Computed values

| Formula | Space group | Case | Method | Remark | Result |
|---|---|---|---|---|---|
| scheelite hafnium germanate | - | under uniaxial strain of +2.4% in the [100] direction | PBEsol | - | theoretical band-gap energy 4.02 eV |
| Ba2MgCrO6 | Fm-3m | - | HSE06 | without LO-TO splitting | highest Γ-point phonon frequency 752 cm-1 |
| La2Pd3Ge | R-3m | - | vdW-DF-cx | doubtful: it includes the strain energy of another functional's geometry | E_form -0.82 eV per atom |
| VCuGa2 | P4/mmm | - | PBEsol | - | θD from the mean sound velocity 448.1 K |
| ordered Ge0.6Si0.4 | R-3m | under biaxial strain of +3% in the (0001) plane | GFN1-xTB (tight binding) | - | strain energy 18.50 meV per atom; direction-averaged in-plane stress σip (positive for tension) 3.952 GPa |
| CaAg2Se2 | P-3m1 | - | HSE06 | - | theoretical band-gap energy 1.51 eV |
| K2ThSnSeS3 | Pm | - | r²SCAN | - | minimum optical phonon frequency ω_min at the Γ point (imaginary modes negative) -25.69 cm-1; mean high-frequency relative permittivity 5.561; zero-frequency electronic refractive index (directional average) 2.358 |
| TiCu | Pmmm | in the unit cell of TiIr | LDA | - | theoretical band-gap energy 0.00 eV |
| Y4Ga2Al | R-3m | - | PBEsol | - | E_form -0.43 eV per atom |
| ordered Mg0.4Cd0.2Zn0.4O | R-3m | under uniaxial strain of -0.75% in the [1-100] direction | BEEF-vdW | - | strain energy 0.393 meV per atom; uniaxial stress σ (positive in tension) -1.414 GPa |
| BiSbTe5 | Cm | - | r2SCAN+D3(BJ) | - | shortest Sb–neighbor distance in the first coordination shell 2.872 Å; longest Sb–X distance (X = first-shell neighbor) 3.475 Å |
| Mg3BeSe4 | P-43m | - | SOGGA | - | harmonic mean of the directional hole effective masses 0.510 m0; G_Hill 19.26 GPa; polycrystalline Young's modulus (Hill) 51.76 GPa; largest normal-mode wavenumber at the simulation cell's Brillouin-zone center 450.9 cm-1; mixing energy relative to MgSe and BeSe in the F-43m structure 42.15 meV per atom; Poisson's ratio (Voigt–Reuss–Hill average) 0.344 |